Within PBEsol, K3Mo10O30 in C2/m is found to have a total magnetic moment per atom of 0.0 μB per atom.
CsCl-type ScIr was studied in r2SCAN+D3, where its total magnetic moment per atom equals 0.0 μB per atom.
Eu3In2P4 in Pnnm was studied in r2SCAN, where its total magnetic moment per atom equals 2.3 μB per atom.
Within PBE0, spinel tricobalt tetrasulfide (remark: in its own antiferromagnetic order) is found to have a total magnetic moment per atom of 0.0 μB per atom.